Computed values

crystal; space group; theory; density of states within about 0.2 eV of the Fermi energy [states/eV per atom]; ⟨v_F⟩ [10⁵ m/s]
ordered Ba0.5Sr0.5Sn0.5Ge0.5; Amm2; MS-B86bl; 0.325; 4.373